- InB<sub>2</sub>N<sub>3</sub> [P3m1]: r²SCAN theoretical minimum direct energy gap 0.187 eV
- C3A [I4/mmm], under 6 GPa pressure: GW (G0W0 from r2SCAN) theoretical minimum direct energy gap 4.960 eV
- Al<sub>2</sub>Se<sub>2</sub>Te [I4<sub>1</sub>md], ε_[100] = -1.5%, uniaxial: PBE0 theoretical minimum direct energy gap 4.079 eV
- In3Ga2AlSb6 [Pmm2]: HSE06 theoretical minimum direct energy gap 0.665 eV
- AlIn<sub>2</sub>P<sub>2</sub>As [P3m1]: B1WC theoretical minimum direct energy gap 1.800 eV
- PbK<sub>2</sub>Se<sub>2</sub> [P-3m1]: HSE06 theoretical minimum direct energy gap 2.450 eV
- SnHgCu<sub>2</sub>TeSe<sub>3</sub> [Cm]: HISS theoretical minimum direct energy gap 0.597 eV
- Ca<sub>2</sub>GeS<sub>3</sub> [P-3m1]: B3PW91 theoretical minimum direct energy gap 2.991 eV
- In7AlP8 [F-43m], on the lattice of In7AlAs8: GW (G0W0 from r2SCAN) theoretical minimum direct energy gap 0.929 eV
- SnCdNa<sub>2</sub>O<sub>4</sub> [I-4]: DD-r2SCANH theoretical minimum direct energy gap 4.537 eV
- Cd5S2Se2Te [I-4m2]: r²SCAN theoretical minimum direct energy gap 0.930 eV
- YFI<sub>2</sub> [P6<sub>3</sub>/mmc], (11-20) in-plane biaxial strain of +3%: LDA theoretical minimum direct energy gap 2.428 eV
- MgCdZn3S5 [R3m], +1% biaxial strain in the (0001) plane: HSE06 theoretical minimum direct energy gap 2.896 eV
- AlGa<sub>2</sub>P<sub>2</sub>N [Imm2]: PBEsol+D3(BJ) theoretical minimum direct energy gap 0.518 eV
- AlInGaBAs4 [Pm], at 6 GPa: r²SCAN theoretical minimum direct energy gap 0.707 eV
- SnCa<sub>2</sub>Se<sub>3</sub> [P-3m1]: LDA theoretical minimum direct energy gap 1.220 eV
- MoBiN<sub>3</sub> [Cmcm], with the lattice vectors of YMoN<sub>3</sub>: HSE06 theoretical minimum direct energy gap 2.084 eV
- Mg2STe [R3m]: r²SCAN theoretical minimum direct energy gap 2.069 eV
- gallium(I) chloride [C2/m], [100], [010] shear strain component = +2.4%: HSE06+D3 theoretical minimum direct energy gap 1.466 eV, energy difference ΔE with respect to the unstrained lattice 0.751 meV/atom, shearing stress (τ) 0.348 GPa
- Al<sub>2</sub>GaInN<sub>4</sub> [R-3m], under 5 GPa pressure: mBJ theoretical minimum direct energy gap 3.845 eV
- gallium(III) nitride [P4<sub>2</sub>/mnm]: r²SCAN theoretical minimum direct energy gap 2.349 eV; vs observed: GaN (P63mc): band gap = 3.44 eV (direct)
- BaMgO2 [P4/nmm]: evGW0@r2SCAN theoretical minimum direct energy gap 4.758 eV
- Ga<sub>2</sub>ScN<sub>3</sub> [Imm2]: LDA theoretical minimum direct energy gap 2.621 eV
- AlCuMg<sub>2</sub>Se<sub>4</sub> [I-42m], (100) in-plane biaxial strain of -1.5%: HSE06 theoretical minimum direct energy gap 2.746 eV, energy difference ΔE with respect to the unstrained lattice 2.128 meV/atom, mean in-plane normal stress in the tension-positive convention -0.952 GPa
- ZnCd<sub>4</sub>S<sub>5</sub> [I-4m2]: B1WC theoretical minimum direct energy gap 2.121 eV
- AlIn<sub>4</sub>As<sub>5</sub> [R3m], with the lattice vectors of In<sub>4</sub>AlP<sub>5</sub>: GW (G0W0 from r2SCAN) theoretical minimum direct energy gap 1.421 eV
- CdCaSrAsSb [Cmc2<sub>1</sub>]: PBEsol theoretical minimum direct energy gap 0.561 eV
- InScN<sub>2</sub> [R-3m], (0001) in-plane biaxial strain of +0.8%: DD-RSH-CAM theoretical minimum direct energy gap 3.368 eV
- NbTa<sub>2</sub>Li<sub>3</sub>O<sub>9</sub> [Cmmm]: PBEsol theoretical minimum direct energy gap 2.365 eV
- SnCd<sub>2</sub>S<sub>2</sub>Te [P3m1], with the lattice vectors of Cd<sub>2</sub>ZnS<sub>2</sub>Te: PBEsol (remark: doubtful: the gap is so narrow that the bands may be crossed or inverted) theoretical minimum direct energy gap 0.565 eV
- Al<sub>3</sub>GaP<sub>2</sub>Sb<sub>2</sub> [R3m]: r2SCANh theoretical minimum direct energy gap 0.641 eV
- potassium hexafluoroarsenate(V) [R-3], ε_[0001] = -3%, uniaxial: AM05 theoretical minimum direct energy gap 5.563 eV